Crystal, Symmetry, Case, Functional, Result, experiment
ThSi2-type YSi2, I41/amd, -, PBEsol, cell parameter a 3.898 Å; c-axis lattice parameter 14.78 Å, "a = 4.04, c = 13.42 Å (alpha-ThSi2 type)"
rhombohedral Ti3GaC, "R-3m, #166", "aluminum atom occupying a gallium lattice site, 1 out of 7", r2SCAN, cell parameter a 5.868 Å; c-axis lattice parameter 7.185 Å; average distance from the dopant site to its 12 nearest neighbors 2.941 Å; volume change per atom 0.216 %, -